DFT results

1. Ca2SiO4 in C2/c, (001) surface, 14.9 Å film: r2SCAN+rVV10 (remark: doubtful: it includes the strain energy of another functional's geometry) surface energy per unit area 0.93 J/m²
2. HNZr (110) surface in F-43m, #216, 8.8 Å film: hybrid DFT (HSE06) surface energy per unit area 1.40 J/m²
3. Pt3RhRu4 (110) surface in P4mm, #99, 7.6 Å film: DFT-LDA (remark: doubtful: it includes the strain energy of another functional's geometry) surface energy per unit area 3.29 J/m²
4. CrFe2V (110) surface in F-43m, #216, 4.0 Å film: DFT (PBEsol) surface energy per unit area 2.96 J/m²